With DFT (LDA), we obtain for Ag3SBr (silver sulfide bromide) (R3, rhombohedral) a mean atomic volume of 20.2 Å³ per atom.